Calculated properties

Compound & Space group & System & Functional & Density of states within about 0.2 eV of the Fermi energy [states/eV per atom] \\
\hline
Mg4Pd2Ag3 & P-3m1, #164 & (10-10)-oriented surface, 15.6 Å film & HSE06 hybrid DFT & 0.322 \\
ZrPd2In & - & (110) film, about 9 Å thick & DFT (PBEsol) & 0.703 \\